{"formula": "Ar + Lu system (two neutral atoms in free space)", "case": "lowest state found, referenced to the free atoms", "xc": "scalar-relativistic PBE0", "remark": "not checked against measurements", "interaction energy at a separation of 3.5 Å [eV]": 0.053}
{"formula": "gas-phase reaction BCl2(OPh) → BCl2 + OPh", "xc": "PBE0-D3(BJ)", "remark": "not checked against measurements", "bond dissociation enthalpy at 298 K [kJ/mol]": 463.2, "ΔS_rxn at 298 K and 1 bar [J/(mol K)]": 178}
{"formula": "transition state of the gas-phase reaction Si(CH3)2(N(CH3)2)2 + Si(OH)2(OSiH3)2 → Si(CH3)2(N(CH3)2)(OSi(OH)(OSiH3)2) + HN(CH3)2", "case": "singlet path; second reactant: a molecular model of a geminal silanol; surface modeled: silica", "xc": "ωB97X-D3(BJ)", "forming H–N bond length [Å]": 1.04, "Mayer bond index for the forming H-N bond": 0.86}
{"formula": "an extra Mo atom in organosilicate glass (SiCOH) with two methyl groups to three Si", "case": "mean over cells' lowest sites", "xc": "r2SCAN+rVV10 on r2SCAN geometries", "remark": "not checked against measurements; the glass is a bond-switching model", "(2+/+) CTL above the VBM [eV]": 1.73, "(+/0) CTL above the VBM [eV]": 3.64}
{"formula": "α-cristobalite SiO2(101) with 2.4 OSiMe3 and 2.4 OH per nm²", "case": "O atom (in OH; bonded to H, and to Si of the surface; donating an H bond to O) of reacted H2O2 (split into CH4O (with CH3 from the slab, with no bond to the surface) and OH (on Si)), coverage 0.61 per nm²", "xc": "PBEsol ΔSCF on r2SCAN+rVV10 geometries", "remark": "not checked against measurements; one of several forms of this termination; other products may be lower", "ΔBE(O 1s) vs. O bonded to H and O in H2O2(g) [eV]": -4.76}
{"formula": "the gas-phase dissociative ionization e⁻ + MnCpF → MnF⁺ + Cp + 2 e⁻", "xc": "B2GP-PLYP-D3(BJ)//ωB97X-D3(BJ)", "remark": "not checked against measurements", "thermodynamic threshold energy at 0 K [eV]": 11.29}
{"formula": "a-InGaO (In:Ga = 1:1)", "case": "O atom (bonded to 2 In and 1 Ga; 2.58 Å from the defect) at interstitial H (charge +1; as a hydroxyl; nearest metals Ga at 2.4 Å, Ga at 2.5 Å, In at 2.5 Å, In at 2.6 Å and Ga at 3.1 Å)", "xc": "LAK on r2SCAN geometries", "remark": "such values missed their lab check; a learned potential made the glass", "oxygen-17 quadrupolar coupling C_Q [MHz]": 4.62}
{"formula": "amorphous-phase ZrO2", "case": "one Ne atom, lowest-energy interstitial site of one cell, centre 2.38 Å from the nearest pristine host atom, shortest contact with the host Ne···Zr 2.52 Å", "xc": "rev-vdW-DF2 on r2SCAN+rVV10 geometries", "remark": "not checked against measurements; a learned potential made the glass", "binding energy of the dissolved species in the host (free gas as zero, negative if bound) [eV]": 0.52}
{"formula": "the aqueous cleavage of the Si-O bond of Si(CH3)(OH)2-OSiH3 (a cluster model of a low-k organosilicate) by two HF", "case": "3 further explicit waters, etchant at 1 mol/L, its parts already together, associative path", "xc": "ωB97M-V/SMD//B3LYP-D4", "remark": "this method missed its lab check", "electronic complexation energy (reactant complex minus separated reactants) [kJ/mol]": -37.2, "electronic energy of the Si–F bond-forming first transition state with respect to the separated reactants [kJ/mol]": 2.7, "electronic energy of INT1 (adduct) relative to the isolated reactants [kJ/mol]": -21.1, "relative electronic energy of TS2 (3 H transfers, separated reactants as zero) [kJ/mol]": -9.2, "ΔEel(separated reactants → adduct IM2) [kJ/mol]": -25.3, "electronic energy of the third saddle point (Si-O breaking) relative to the separated-reactant limit [kJ/mol]": -22.7}
{"formula": "O2* → 2 O* on CH2CHCH2-precovered Rh(111) (2.0 CH2CHCH2/nm²)", "case": "periodic surface cell of 1.01 square nanometres", "xc": "optB88-vdW//rev-vdW-DF2", "remark": "the same calculation in rev-vdW-DF2 missed its lab check on clean surfaces' barriers", "Ea from the adsorbed reactant [eV]": 0.05, "activation energy of the reverse reaction from the separately adsorbed products [eV]": 2.72}
{"formula": "Mo(CH3C(CH2)(CH3)N) on the Mo(321) surface", "xc": "rev-vdW-DF2", "remark": "this method missed its lab check", "E_form using solid Mo and CH4, NH3 and H2 gases as references [eV]": 1.55}
{"formula": "Ru/a-HfO2/Ru junction with (0001)-oriented electrodes", "case": "O atom (bonded to 4 Hf at 2.18 to 2.33 Å; 2.2 Å from the defect's centre; 4.6 Å into the amorphous HfO2 from the electrode's outer plane) at an O vacancy (3.3 Å into the amorphous HfO2 from the electrode's outer plane) in a stack", "xc": "LAK ΔSCF on r2SCAN geometries", "remark": "atoms' shifts narrowly missed their lab check; one small model of the interface; the stack has a lower, rebuilt form", "O 1s core-level shift (CLS) referenced to the same atom in the defect-free cell [eV]": 0.36}
{"formula": "polar o-HfO2 with 6.25% of the cations replaced by Ce", "case": "(111) film, +3% biaxial strain, Hf30Ce2O64 SQS cell, homogeneous polarization switching via the tetragonal phase", "xc": "r2SCAN+rVV10", "remark": "the tetragonal structure is distorted", "volume per cation at the transition state [Å^3]": 34.54, "calculated E_gap (at the transition state) [eV]": 2.4}
{"formula": "a-InZnO (In:Zn = 1:3)", "case": "Zn atom (bonded to 4 O; 3.67 Å from the defect) at interstitial H (charge +1; as a hydroxyl; nearest metals Zn at 2.1 Å, Zn at 2.4 Å, In at 2.6 Å, In at 2.7 Å and Zn at 2.7 Å)", "xc": "r²SCAN", "remark": "such values missed their lab check; a learned potential made the glass; includes a lasting rearrangement of the glass", "C_Q(⁶⁷Zn) [MHz]": 8.0, "η (EFG)": 0.21}
{"formula": "amorphous Ga-Zn oxide (Ga:Zn = 2:1)", "case": "Zn atom (neighbours O at 2.07, 2.07, 2.09, 2.11 and 2.22 Å; nearest metal Zn at 2.95 Å; 4.59 Å from the defect) at an O vacancy (charge +1; the missing O was bonded to 3 Ga; nearest metals Ga at 1.9 Å, Ga at 2.1 Å, Ga at 2.4 Å, Ga at 2.8 Å and Zn at 3.1 Å)", "xc": "r²SCAN", "remark": "a learned potential made the glass; this form is never the stable one in HSE06", "s-channel spin population in the atom's projector augmented-wave sphere [electrons]": 0.004, "p-orbital spin population in the atom's PAW sphere [electrons]": 0.002, "d component of the site-projected spin magnetisation (PAW sphere) [electrons]": 0.001}
{"formula": "tetragonal MoSi2 (moly disilicide)", "sg": "I4/mmm", "case": "free-standing (110) nanofilm (thickness 0.45 nm), 2-atomic-layer film with current flowing along [1-10] at 300 K", "xc": "PBEsol on rescaled r2SCAN geometries", "remark": "not checked against measurements", "width-normalized ballistic conductance at ΔEF = -0.2 eV [G₀/nm]": 4.70, "width-normalized ballistic conductance at ΔEF = -0.1 eV [G₀/nm]": 4.58, "width-normalized ballistic conductance at ΔEF = +0.1 eV [G₀/nm]": 3.92, "width-normalized ballistic conductance at ΔEF = +0.2 eV [G₀/nm]": 4.04}